Calculated properties

1. Na2CdSiSe4 (space group I-4), V substituting for Si, 1 in 4: r²SCAN total magnetic moment per cell 0.999 μB, highest spin moment of any atom 1.099 μB
2. Al2TaC2 (space group P63/mmc), neutral C vacancy, 40-atom cell: PBEsol mean outward relaxation of the nearest neighbours around the defect 0.015 Å, maximum change in position of a host atom 0.049 Å